Simulation summary

compound	space group	case	theory	remark	result
h-BN	-	hydrogen at an interstitial site (H(i)), at the measured lattice, charge 0, spin 1/2, about C3v symmetry, nucleus: N with 3 B at 1.45 Å, 2.0 Å from the atom with the most spin	PBEsol on HSE06 geometries	this charge is never the stable one	¹⁴N Fermi contact hyperfine constant 12.2 MHz; ¹⁴N anisotropic hyperfine constant b (A∥ = a + 2b) 4.26 MHz; e²Qq/h (¹⁴N) 0.49 MHz; site spin magnetisation (Voronoi-cell integration) 0.078 electrons
low-density a-InGaZnO4 (ρ = 4.75 g/cm³)	-	O atom (bonded to 2 In and 1 Ga at 1.83 to 2.14 Å), defect-free quenched configuration #2	LAK on r2SCAN geometries	such values missed their lab check; a learned potential made the glass	¹⁷O QCC (C_Q) 4.50 MHz
indium gallium oxide (amorphous, 1 In per 1 Ga)	-	O atom (bonded to 1 In and 2 Ga; 3.67 Å from the defect) at interstitial H (charge -1; as a hydroxyl; nearest metals Ga at 2.3 Å, In at 2.5 Å, In at 2.8 Å, In at 3.1 Å and In at 3.4 Å)	r2SCAN	not checked against measurements; a learned potential made the glass; metals trap two of the electrons, and in HSE06 such forms are almost never as stable as charge +1; includes a lasting rearrangement of the glass; without the cell's charged background, about 0.2 eV higher per unit of positive charge; with the core hole its sign may differ	ΔE_B(O 1s, initial state) with respect to the pristine-film O average 0.17 eV; initial-state oxygen 1s core-electron binding energy minus that of the same atom without the defect -0.21 eV
monoclinic (P21/c) HfO2 with Sc on 6.25% of the cation sites and F on 3.12% of the anion sites	-	stress-free, one quasi-random Hf30Sc2O62F2 cell	r2SCAN+rVV10	-	mean net Bader charge of Sc 2.14 e; mean net Bader charge of Hf 2.72 e; mean net Bader charge of O -1.36 e; mean net Bader charge of F -0.80 e
InN	P63mc, no. 186	Fe_In at the (0001) I1 stacking fault, net charge 0 e	r2SCAN	not checked against measurements	ΔE_seg (site adjacent to the fault plane, nearest position, negative = segregation favored) 0.021 eV; minimum segregation energy among sites near the fault, negative if attractive -0.006 eV; change in fault energy per 1% of sites, estimated for a dilute random solid solution -0.2 mJ/m²
Ag cluster (n = 6) deposited on α-cristobalite SiO2(101) with 4.9 Q³ (single) silanols per nm²	-	lowest-energy isomer identified, without surface reaction	rev-vdW-DF2	the same calculation in r2SCAN+rVV10 missed its lab check	energy released per atom when isolated adatoms aggregate into the cluster (positive if exothermic) 1.39 eV; energy required to detach a single atom from the cluster onto the bare surface as an isolated adatom 2.19 eV; excess energy per atom relative to the bulk metal 1.15 eV; E_bind per atom, free-atom reference (positive = stable) 1.62 eV; binding energy relative to separate adsorbed clusters of 4 and 2 atoms (positive if bound) 1.56 eV; binding energy relative to separate adsorbed clusters of 3 and 3 atoms (positive if bound) 2.59 eV
4H-SiC	-	oxygen at an interstitial site neighboring nitrogen at an interstitial site (O(i)–N(i)), 4H polytype, charge +1, on the C site with 4 Si at 1.89 Å, atom: N with 2 C at 1.44 to 1.49 Å and 1 Si at 1.63 Å, part of the defect	r2SCAN ΔSCF	such values missed their lab check	N 1s core-level shift with respect to N_C in the +1 charge state -0.83 eV; N 1s initial-state CLS vs. N_C (q = +1) -1.23 eV; final-state contribution to the N 1s core-level shift relative to N on the C site in charge state +1 0.40 eV
B1 MgO	-	(001) thin film, -2% in-plane biaxial strain, I4/mmm, pseudocubic setting with a ≤ b, single domain, clamped cell, 0 K	LDA	not checked against measurements; r2SCAN+rVV10 misses the rise in permittivity seen in real (Be,Mg)O films	⟨ε_s⟩ 9.06; out-of-plane static κ 11.7; a-axis static dielectric constant 7.75; static dielectric tensor component ε_bb 7.75; ε_c(0) 11.7
monoclinic HfO2	P21/c	Sn on Hf's site next to a vacancy of O, on the O site with 3 Hf neighbours at a mean 2.08 Å, net spin 1 μB at charge +1 and 0 μB at charge 0	HSE06	one charge is never the lowest (negative U); the host also self-traps holes; such values missed their lab check	emission FWHM at 0 K for hole capture in charge state 0 0.49 eV
wurtzite GaN with Mg on 8.33% of the cation sites and Ti on 8.33% of the cation sites	-	(0001) film at 0% biaxial strain, one quasi-random Ga40Mg4Ti4N48 cell, single domain	r2SCAN+rVV10	-	clamped-ion contribution to the piezoelectric constant e33 -0.88 C m⁻²; internal-strain term of e33 1.87 C m⁻²; clamped-ion elastic stiffness constant c33 429 GPa
Hf0.5Zr0.5O2 in the polar orthorhombic Pca2_1 structure with La replacing 3.12% and Al replacing 3.12% of the cations, charge-balanced by vacancies on 1.56% of the O sites	-	zero stress, single Hf15Zr15LaAlO63 SQS, homogeneous polarization switching via Pbcm, O ions crossing the cation planes	PBEsol	not checked against measurements	energy barrier to polarisation reversal, ΔE_b 140.6 meV per formula unit; total energy change on polarization reversal with the dopant configuration frozen 2.3 meV per formula unit; c-axis spontaneous polarization, half the polarization change on switching 67.6 μC cm⁻²
monoclinic ZrO2 in P21/c symmetry with an Si fraction of 12.5% on the cation sites, dopants occupying neighbouring cation planes in turn, the planes normal to c of the polar phase	-	relaxed lattice, Zr28Si4O64 simulation cell	r2SCAN+rVV10	the monoclinic phase is strongly distorted	mass density 5.591 g/cm³; effective infrared-active mode frequency 348 1/cm